clean cobalt (0001) versus OH-terminated amorphous SiO2 (4.1 OH/nm²), initial uptake of bis(cyclopentadienyl)cobalt after the inhibitor acetylacetone (enol) (100 Pa; a layer with a one-molecule gap in each cell wherever it stays), p_precursor = 10 Pa by transition-state theory on optB88-vdW//r²SCAN+rVV10 (no better than guessing on published processes) (remark: r2SCAN+rVV10 missed its lab check on sticking probabilities; first steps on ideal surfaces, not a film's selectivity; one patch of a glass that a learned potential made; the slab has a lower form; this approach missed its lab check on selectivity; uptake on Co(0001) may be too high) → log10 of the uptake rate ratio of Co(0001) to SiO2 at 150 °C 7.1, log10 of the uptake rate ratio of Co(0001) to SiO2 at 250 °C 5.6, log10 of the uptake rate ratio of Co(0001) to SiO2 at 350 °C 4.4